formula & system & method & remark & result \\
\hline
non-defect Hf-O bond near the interface of a-InGaZn$_4$O$_7$ covered by a-HfO$_2$ & 1.7 Å into the amorphous HfO2 from interface 2, total charge 0, reaction: among the atoms of Hf-O + HF, a step that breaks In-F, Zn-F, Hf-O, Hf-O and O-H and forms Zn-O, O-H, Hf-F and Hf-F & HSE06 & one path at one site in one model; a more direct path may be much lower; not checked against measurements & E$_a$ (forward) 2.05 eV; reverse energy barrier 1.02 eV \\
gas-phase reaction Co(CO)2(NO)(CNMe) → Co(CO)(NO)(CNMe) + CO & CNMe: methyl isocyanide & PBE0-D3(BJ) & this method missed its lab check; the functionals disagree widely & BDE at 298 K 139.7 kJ mol⁻¹; ΔS(298 K, 1 bar) for the reaction 163 J/(mol K) \\
Si-N scission intermediate (SiCN model cluster: Si(CH$_3$)$_2$(NH$_2$)-NHSiH$_3$, etching species: OH⁻, solvent: water) & 3 further explicit waters, etchant at 1 mol/L, associative path; at this point: adduct & B3LYP-D4/C-PCM & - & Si(central)–N(leaving) bond length 1.769 Å; silicon–oxygen distance in the new bond 2.012 Å; ∠(new bond, bond to LG) 86 degrees \\
isolated system of one neutral gold atom and one neutral thallium atom & in the lowest electronic state located & scalar-relativistic r²SCAN & - & relative energy E$_{rel}$ of the second-lowest vs. the lowest electronic configuration found at 1.6 Å 0.35 eV \\
gaseous NiS & name: nickel monosulfide & ωB97M-V//ωB97X-D3(BJ) & not checked against measurements; the double hybrid and the other functionals disagree; a ground state's spin is unsure; not a one-electron transition, so may not be a spectrum's first strong band & anion VDE 1.91 eV \\
isolated system of one neutral helium atom and one neutral yttrium atom & lowest-lying state found, measured from the free-atom dissociation limit & scalar-relativistic ωB97M-V & not checked against measurements & interatomic potential at 0.7 Å 77.55 eV; interatomic potential at 0.8 Å 50.49 eV; interatomic potential at 0.9 Å 33.99 eV; interatomic potential at 1 Å 23.23 eV; interatomic potential at 1.1 Å 15.90 eV; interatomic potential at 1.2 Å 10.82 eV \\
bare a-InGaZnO$_4$ & C atom (bonded to 2 H, C and S) of intact adsorbed EtSH, adsorbed at a surface density of 0.86 × 10¹⁴ per cm² & PBEsol ΔSCF on r²SCAN+rVV10 geometries & its lab check passed, but had no case like this; one small patch, and a learned potential made the glass; at best metastable, as a reacted form is lower & binding energy E$_b$ of the carbon 1s level with respect to the vacuum level of the surface without adsorbates (calibrated to one measured line) 291.25 eV \\
interstitial H near the interface of amorphous SiO2 on amorphous InGaZnO4 (model 2) & 0.9 Å into the amorphous SiO2 from interface 2, bonded to 1 O at charge +1, bonded to 1 Zn at charge -1 & r2SCAN & one site in one model; shallow levels aren't counted; its depth differs with its charge & Fermi-level-independent charge state in the band gap of amorphous InGaZnO$_4$ 1 e \\
gallium monoarsenide (GaAs) & point defect $\mathrm{Li_{i}}$, net charge +1 e & r2SCAN & such values missed their lab check; one k-point can split like atoms by about 0.3 eV & initial-state chemical shift of the As 3d binding energy with respect to the defect-free host, averaged over 4 atoms located 2.5 Å from the center of the defect 0.36 eV; initial-state chemical shift of the As 3d binding energy with respect to the defect-free host, averaged over 5 atoms located 4.7 Å from the center of the defect 0.21 eV \\
elemental silicon (Si) & $\mathrm{Al_{Si}}$–$\mathrm{Fe_{i}}$, charge 0, spin 3/2, about Cs symmetry, nucleus: Si with 3 Si at 2.34 to 2.35 Å, 1 Al at 2.47 Å and 1 Fe at 2.76 Å, 2.76 Å from the atom with the most spin, mean of 2 alike & HSE06 & - & Voronoi atomic spin population ρ -0.008 electrons; s contribution to the site's PAW-sphere spin magnetisation 0.003 electrons; local p-channel spin population (PAW-sphere projection) -0.005 electrons; d-projected spin magnetization within the atom's PAW sphere 0.002 electrons \\
hexagonal tantalum disilicide & - & PBEsol & not checked against measurements & a-axis Drude plasma energy squared 10.4 eV²; squared Drude plasma frequency (ħω_p)² along c 16.9 eV² \\
bare W(110) & bis(diethylamino)silane adsorbed on a full inhibitor layer of (dimethylamino)trimethylsilane (bound by SiMe3(NMe2) → SiC5H14N* + ½ H2; 2.0 per nm²), less one molecule per cell,, 1.48 nm² cell & rev-vdW-DF2//r²SCAN+rVV10 & not checked against measurements & energy change on adsorption of the intact molecule (negative if bound) -3.18 eV \\
gas-phase dissociative ionization e⁻ + SiMe2(NH2)2 → SiMe(NH2)2 + CH3⁺ + 2 e⁻ & - & CCSD(T)//ωB97X-D3(BJ) & not checked against measurements & thermodynamic threshold (T = 0 K) 13.77 eV \\
polar Pca2₁ phase of HfO$_2$ with 6.25 cat.% Al and compensating vacancies on 1.56% of O sites & ε = +1% (biaxial), (111) film, Hf$_{30}$Al$_2$O$_{63}$ SQS supercell, uniform P reversal along the tetragonal-mediated path & HSE06 on r²SCAN+rVV10 geometries & not checked against measurements; the tetragonal structure is distorted & ΔE$_{sw}$ (switching barrier) 55.0 meV per formula unit \\
rutile-phase TiO$_2$ with 6 substitutional Sn on the Ti sublattice per 8-formula-unit supercell & one SQS supercell, lattice relaxed at 0 GPa, space group Imm2, axes as in ideal rutile with a ≤ b & LDA & not checked against measurements & lattice constant a 4.683 Å; b lattice parameter 4.683 Å; c lattice parameter 3.129 Å; volume per formula unit 34.32 Å³ \\
the first transition state in the aqueous cleavage of the Si-Ge bond of Si(GeH3)(OH)2-GeH3 (a cluster model of SiGe) by F⁻ & 3 further explicit waters, etchant at 1 mol/L, associative path; at this point: Si-F forms & B3LYP-D4/C-PCM & - & Si(central)–Ge(leaving) bond length 2.382 Å; imaginary frequency magnitude 104 cm-1; Si-F distance (forming bond) 2.279 Å; angle of the bond being formed to the leaving-group bond 78 degrees \\
hydroxylated m-HfO$_2$(-111), OH_t = 2.3 nm⁻² and OH_br = 2.3 nm⁻² (t = terminal, br = bridging) & reaction O-H* + SiMe3Cl → O-SiMe3* + HCl (first ligand exchange), A = 1.31 nm² per surface cell & ωB97M-V//r²SCAN+rVV10 & not checked against measurements & E$_{ads}$ of the unreacted molecule (negative = bound) -0.90 eV; reaction energy ΔE, separated reactants → separated products -0.45 eV; E(adsorbed products) − E(separated reactants), before desorption -1.04 eV; energy cost of desorbing the gaseous product from the surface 0.59 eV \\
reaction NbCl5(g) + 2 SiCl4(g) + 13/2 H2(g) → NbSi2(s) + 13 HCl(g) & - & ωB97M-V with measured sublimation enthalpies and rev-vdW-DF2's formation energy of the solid & this method missed its lab check & enthalpy of reaction at 298 K 6.62 eV \\
pristine (0001) facet of α-phase Al$_2$O$_3$ & surface Al atom (bonded to 5 O; 1.6 Å below the adsorbate-free surface's top heavy atom) beside reacted MoF6 (split into F4Mo (on Al and O) and 2 × F (on Al)), adsorbed at a surface density of 0.73 × 10¹⁴ per cm² & HSE06 ΔSCF on r²SCAN+rVV10 geometries & its lab check passed, but had no case like this; other products may be lower & aluminum 2p3/2 core-electron binding energy shift (ΔCEBE) from the same level in the substrate 0.84 eV \\
pristine Mo(110) & trimethoxy(propyl)silane adsorbed, A = 1.12 nm² per cell & transition-state theory on optB88-vdW//r²SCAN+rVV10 & not checked against measurements; the adsorbed molecule has a nearly broken bond & Arrhenius activation energy E$_a$,des for desorption of the intact molecule, T = 250 °C 1.73 eV; common logarithm of k$_{des}$ in s⁻¹ for the molecularly adsorbed species leaving intact at 150 °C 0.9; common logarithm of k$_{des}$ in s⁻¹ for the molecularly adsorbed species leaving intact at 250 °C 4.8; common logarithm of k$_{des}$ in s⁻¹ for the molecularly adsorbed species leaving intact at 350 °C 7.5; common logarithm of k$_{des}$ in s⁻¹ for the molecularly adsorbed species leaving intact at 450 °C 9.4 \\
α-cristobalite SiO$_2$(101) with 4.9 single Si-OH groups per nm² & reaction O-SiMe2(NMe2)* → O-SiHMe2* + MeN=CH2 (β-hydride elimination; following O-H* + SiMe2(NMe2)2 → O-SiMe2(NMe2)* + HNMe2; the grafted Si is bonded to one O of the surface), A = 1.63 nm² per surface cell & r²SCAN+rVV10 & not checked against measurements & energy barrier 3.63 eV; reverse barrier from the adsorbed products 1.45 eV \\
H$_3$PO$_4$-induced splitting of the Si–N bond in a water-solvated silicon nitride cluster (Si(NH$_2$)F$_2$-NHSiH$_3$) & 3 added explicit waters, c(etchant) = 1 mol/L, along the associative path & PBE0-D3(BJ)/SMD//B3LYP-D4 & this method missed its lab check; probably overstates the barrier, as another protonated group would leave first; ωB97M-V's Si-N barriers are far below those from measured etch rates & activation free energy at 25 °C (largest rise from the reactants or any earlier minimum) 41.7 kJ mol⁻¹; log₁₀(k$_{TST}$/s⁻¹) per bond (25 °C, [etchant] = 1 M) 5.5 \\
aluminium nitride (AlN) & point defect $\mathrm{Ge_{N}}$, N↑ − N↓ equivalent to 0 μB at q = +5 and 1 μB at q = +4 & HSE06 & one charge is never the lowest (negative U); an unsure charge correction & configuration coordinate displacement ΔQ for the +5/+4 transition 8.53 amu^½ Å; maximum displacement of any atom between the q = +5 and q = +4 geometries 0.83 Å \\
the gas-phase dissociative electron attachment e⁻ + W(PF3) → W + PF3⁻ & - & r²SCAN-D4//ωB97X-D3(BJ) & not checked against measurements; includes a large, rough spin-orbit shift; a ground state's spin is unsure & thermodynamic threshold (T = 0 K) 1.25 eV \\
reaction Al(EtCp)I* → AlI* + (EtCp)* on Al/Ir-terminated IrAl(110) & - & RPBE//rev-vdW-DF2 & this method puts whole depositions too far uphill & ΔE of reaction with adsorbates at infinite separation -0.22 eV \\
amorphous oxide with a metal composition of In:Ga:Zn = 4:2:3 & O atom (neighbours In at 2.08 Å (which has 5 O), In at 2.11 Å (6 O), In at 2.15 Å (5 O)), non-defective cell, melt-quench realization 2, spectrum broadened by 1 eV, photon energies calibrated using the experimental ZnO peak & LAK with a full core hole on r²SCAN geometries & such values missed their lab check; a learned potential made the glass & photon energy at which the O K-edge absorption cross section first reaches 0.25 Mb 531.05 eV; centre of gravity of the oxygen K-edge X-ray absorption spectrum over 528–548 eV 538.41 eV; O K-edge XANES peak energy (peak 1 of 4) 532.5 eV; O K-edge XAS peak position (peak 2 of 4) 535.2 eV; O K-edge absorption peak energy (3rd of 4 peaks) 539.5 eV; photon energy of the 4th of 4 absorption maxima at the oxygen K edge 545.1 eV \\
1T-hafnium(IV) sulfide & point defect $\mathrm{Ge_{Hf}}$ & DD-RSH-CAM & a charge may not be stable & (2+/0) defect level above the top of the valence band 0.21 eV; (2+/0) defect level below the bottom of the conduction band 1.83 eV; (0/-) defect level above the top of the valence band 1.36 eV; (0/-) defect level below the bottom of the conduction band 0.68 eV; (-/2-) defect level above the top of the valence band 1.43 eV; (-/2-) defect level below the bottom of the conduction band 0.61 eV \\
reaction RhCp(CO)2* + O* → Rh(cyclo[CCHCHCHCH])(CO)2* + OH* on Rh(111) & - & harmonic transition-state theory on optB88-vdW//rev-vdW-DF2 & the same calculation in rev-vdW-DF2 missed its lab check on barriers; a ligand is bound by another atom than usual & 300 °C reverse rate constant per site at unit coverages, log10(k/s⁻¹) 1.3 \\
gaseous CH2ClBr & name: bromochloromethane & r²SCAN-D4//ωB97X-D3(BJ) & this method's mean absolute error is over its lab check's limit & vertical ionisation energy (VIE) 10.37 eV \\
ZrO$_2$ with the monoclinic P21/c structure and 25% cationic substitution by Ge & σ = 0, single SQS configuration, Zr$_{24}$Ge$_8$O$_{64}$ & r2SCAN & the monoclinic phase is strongly distorted & mean static dielectric constant at fixed strain 22.1; minimum principal static dielectric constant (clamped, constant strain) 16.5; ε$_2$^S (static, ε$_1$^S ≤ ε$_2$^S ≤ ε$_3$^S, principal values) 22.0; largest principal static dielectric constant at fixed strain 27.6 \\
gas-phase reaction Ru(acac)2(CO)2 → Ru(acac)(CO)2 + acac & acac: acetylacetonato & PBE0-D3(BJ) & not checked against measurements & BDE at 298 K 295.1 kJ mol⁻¹; ΔS(298 K, 1 bar) for the reaction 228 J/(mol K) \\
germanium (Ge) & point defect $\mathrm{Mg_{i}}$, chemical potentials referenced to the elemental phases & HSE06 & an unsure finite-size correction; a lower state may be missing; not checked against measurements & midgap formation energy 1.88 eV; preferred defect charge q with the electron chemical potential at mid-gap 2 e; formation energy (charge +2, Fermi level at VBM) 1.12 eV; formation energy (charge +1, Fermi level at VBM) 1.81 eV \\